Computed values

Pr2TeS [R3m]; r2SCAN+rVV10; calculated density 6.49 g/cm³; signed distance to the hull of all other phases (positive above) -8 meV/atom; electronic DOS g(E_F) 0.09 per eV per atom
MgZnSn₂As₄ [I4̄, No. 82]; evGW0 from r2SCAN; evGW0 direct band gap 1.11 eV
BaAu3Si [I4mm]; DFT (r2SCAN); magnetic moment 0.00 μ_B/atom
CuAl₂O₄ spinel(311) surface; DFT (r2SCAN); surface formation energy 1.67 J m-2
Tb(SeO₃)Br(010) surface [Pnma, No. 62]; r2SCAN+rVV10 (remark: 4f levels left out); E_vac − E_CBM (semilocal DFT) 2.88 eV; semilocal ionization energy 7.47 eV
PdGa8Ge3Br32 [C2/m]; rev-vdW-DF2; E_f -0.70 eV/atom
G-La₂Si₂O₇, Nᵢ defect; DFT (r2SCAN); Δμ_tot of the cell upon incorporation of a single N atom 1 μ_B
Y₃GeN [Cmcm, No. 63]; DFT (r2SCAN); shear modulus 57 GPa; E-modulus 142 GPa
Y2MgCu2 [P4/mbm], (210) surface; DFT (r2SCAN); workfunction 3.27 eV
BaAlSiH [P3m1, No. 156]; DFT (r2SCAN); theoretical bandgap energy 0.97 eV
NbS₃-I [P1̄, No. 2]; r2SCAN+rVV10; magnetic moment 0.00 μ_B/atom
Ca₃SnSe₄ [Pmmm, No. 47]; r2SCAN+rVV10; E_f -1.84 eV/atom
Sr₅V₃O₁₃ [P6₃/m, No. 176]; r2SCAN+rVV10; calculated density 4.13 g/cm³; signed distance to the hull of all other phases (positive above) 30 meV/atom; atomisation energy per atom 6.01 eV/atom
spinel MnSc₂Se₄(311) surface; DFT (r2SCAN); surface formation energy 0.66 J m-2
Sr₃In₄Pb [Cmcm, No. 63]; r2SCAN+rVV10; crystal elongation from the Wulff construction 1.16; Wulff shape flatness 1.05; area fraction of the dominant facet family in the Wulff shape 26 %; surface energy weighted by Wulff facet area fractions 0.72 J m-2; ΔE_f (5 nm particle) -0.457 eV/atom; Wulff crystal sphericity 0.94
Y₁₂Ni₆Tl(111) surface [Im3̄, No. 204]; DFT (r2SCAN); workfunction 3.33 eV
YRu₂O₆ [P3̄1m, No. 162]; DFT (r2SCAN); K_0 166 GPa
CeMnRuGe₂ [I4̄m2, No. 119]; DFT (r2SCAN); maximum on-site magnetic moment 3.32 μ_B; magnetization 0.47 T; absolute spin polarisation at the Fermi level 61 %; E(lowest non-FM order) − E(FM) 7 meV per magnetic atom
La2CoGaO6 [Pmma]; r2SCAN+rVV10; E_f -2.84 eV/atom
Bi₂₅AlO₃₉ [R3, No. 146], no spin; DFT (r2SCAN); calculated density 9.12 g/cm³; atomisation energy per atom 3.99 eV/atom
ZnSb₂Te₄ [R3̄m, No. 166]; r2SCAN+rVV10; K_0 34 GPa
Nb₆RuZn(111) surface [Pm3̄, No. 200]; DFT (r2SCAN); workfunction 3.76 eV
Sr₃Nb₂O₇(001) surface [I4/mmm, No. 139]; DFT (r2SCAN); surface formation energy 0.85 J m-2
MgCd₃Te₄ [P4̄m2, No. 115]; r2SCAN+rVV10; magnetic moment 0.00 μ_B/atom
RuB₂ [Pmmn, No. 59]; DFT (r2SCAN); E_f -0.31 eV/atom
Ho2Al3Si2 [C2/m]; DFT (r2SCAN); calculated density 5.93 g/cm³; signed distance to the hull of all other phases (positive above) -7 meV/atom; electronic DOS g(E_F) 0.27 per eV per atom
Ca₂V₂O₇ [C2/m, No. 12]; hybrid DFT (HSE06) (remark: without LO-TO splitting); top zone-centre optical mode 959 cm-1
CdSiAsP(011) surface [I2₁2₁2₁, No. 24]; r2SCAN+rVV10; surface formation energy 0.91 J m-2
Sc₆FeSb₂ [P6̄2m, No. 189]; DFT (PBEsol); magnetic moment 0.00 μ_B/atom
TiNb₄C₄(312̄) surface [C2/m, No. 12]; RPBE; RPBE E_ads(NH₃, molecular) -0.59 eV
alpha-MnMoO₄ [C2/m, No. 12]; r2SCAN+U; surface oxygen vacancy formation energy 4.50 eV
Sc₂PS(101̄4) surface [R3̄m, No. 166]; DFT (r2SCAN); surface formation energy 0.75 J m-2